Simulation summary

distorted, bare (100) slab of cubic TaN, surface Ta atom (bonded to 5 N, and to N of the adsorbate; 0.1 Å below the adsorbate-free surface's top heavy atom) beside intact adsorbed N2O, coverage 0.65 × 10¹⁴ cm⁻² by PBEsol ΔSCF on r2SCAN+rVV10 geometries (remark: its lab check passed, but had no case like this; the thin slab distorts; the surface is metastable, as it has a lower form; the slab is probably too thin, so it may be 0.4 eV off; at best metastable, as a reacted form is lower) → ΔEB(Ta 4f7/2) relative to the substrate line 0.18 eV